Calculated properties

r²SCAN+rVV10 predicts that the band of the skeletal bend at N bonded to two C and Hf (mixed with the skeletal bend at Hf bonded to three N and two O; the 2nd highest in wavenumber of 3 such; 2 modes per cell) at the reacting site after the step O-H* + Hf(NEt2)4 → O-Hf(NEt2)3* + HNEt2 on (101) surface of α-cristobalite SiO2 with 4.9 Q³ silanols/nm² (simulation cell of 1.6 nm²) (remark: not checked against measurements; the product may have lower forms; less sure, as it couples to atoms that were held) has an out-of-plane IR intensity per cell of 18 km/mol.